Simulation summary

Calculations on substitutional As on the O site in corundum-type Ga$_2$O$_3$ (defects of charge -1 at 1×10²⁰ cm⁻³, no scattering by free electrons or holes, mean over crystal directions) with PBEsol (partly with r2SCAN force constants) + T-matrix and Boltzmann transport (remark: the same calculation in r2SCAN missed its lab check on dopants that give free carriers; the defect's scattering is probably a little low) yield a reduction of the lattice thermal conductivity at 300 K of 30 % and an added thermal resistivity at 300 K of 28 m K/kW.
Calculations on Sr and Ti co-doped wurtzite AlN (8.33% and 8.33% of cation sites, respectively) (cell and ions relaxed to zero stress, single Al$_{40}$Sr$_4$Ti$_4$N$_{48}$ SQS cell) with r²SCAN yield a static permittivity perpendicular to c (at fixed strain) of 9.42 and a static permittivity along c (at fixed strain) of 12.09.
With HSE06 on r2SCAN+rVV10 geometries, we obtain for rock salt-type GaN:Mg,Ta (25% Mg, 12.5% Ta, relative to all cations) (cell and ions relaxed to zero stress, single Ga$_{30}$Mg$_{12}$Ta$_6$N$_{48}$ SQS cell) (remark: this method missed its lab check) a calculated band gap (counting any defect levels) of 2.95 eV.
With r2SCAN-D4//ωB97X-D3(BJ), we obtain for the gas-phase DEA channel SnF(OH)$_2$ + e⁻ → SnF(OH) + OH⁻ (remark: not checked against measurements) a thermochemical threshold energy at 0 K of 0.17 eV.